r²SCAN on r²SCAN+rVV10 geometries run on amorphous SiO2 after drying, with 1.4 free OH/nm² and exposed, strained Si centers, surface Si atom (bonded to 3 O, and to F of the adsorbate; 1.5 Å below the adsorbate-free surface's top heavy atom) beside reacted BF3 (split into BF2 (on O) and F (on Si)), coverage 0.69 × 10¹⁴ cm⁻² (remark: one small patch, and a learned potential made the glass; the surface is metastable, as it has a lower form; other products may be lower) finished: ground-state partial charge on Si from Bader analysis = 3.25 e, Bader charge on Si in the core-hole state, including the charge of the hole = 3.54 e
r²SCAN on r²SCAN+rVV10 geometries run on p(2×2) asymmetric-dimer reconstruction of clean Si(100), Si atom (in SiH3; bonded to 3 H, and to Si of the surface; one of 2 alike) of reacted Si2H6 (split into 2 × SiH3 (on Si)), coverage 0.85 × 10¹⁴ cm⁻² (remark: other products may be lower) finished: ground-state partial charge on Si from Bader analysis = 2.04 e, Bader charge on Si in the core-hole state, including the charge of the hole = 0.82 e, extra electrons in the adsorbate's Bader volumes with the core hole relative to the ground state (overestimate of charge transfer) = 0.91, highest minus lowest initial-state Si 2p3/2 core-level shift (CLS) among like atoms = 0.22 eV